- amorphous HfO2 with 6.7 OH per nm², surface Hf atom (bonded to 6 O, and to O of the adsorbate; 3.2 Å below the adsorbate-free surface's top heavy atom) beside reacted MeSO3H (split into CH3O3S (on Hf) and H (on O)), coverage 0.84 per nm²: r2SCAN on r2SCAN+rVV10 geometries (remark: one small patch, and a learned potential made the glass; other products may be lower) net Bader charge of the hafnium atom in the ground state 2.66 e, Hf Bader charge (core-hole state, incl. hole charge) 2.81 e